DFT results

AuPTeI (space group No. 26) / rVV10 (remark: doubtful: it includes the strain energy of another functional's geometry) / energy of mixing from AuTe2I and AuP2I in the Pmma structure: 24.88 meV/atom
Au2PTe3I2 (space group No. 6) / PBEsol (remark: doubtful: the cell and its end members may not have kept one structure) / energy of mixing from AuTe2I and AuP2I in the Pmma structure: 15.07 meV/atom